Computed values

HfZr2Ni4Ge2Si2 in Immm / HSE06 / DOS near EF (about ±0.4 eV): 0.276 states/eV per atom
Ir₃Fe₃Pd in Cmcm, at 3 GPa / TM / DOS near EF (about ±0.4 eV): 1.003 states/eV per atom / largest atomic spin magnetic moment: 2.741 Bohr magnetons
Ni₂Cu₄Al₉ in P3̄m1, at 5 GPa / optB88-vdW / DOS near EF (about ±0.4 eV): 0.231 states/eV per atom
MgY₂Zn₂Cd₂ in P1̄, P1̄ configuration, 43% heteroatomic pairs / SG4 / DOS near EF (about ±0.4 eV): 0.620 states/eV per atom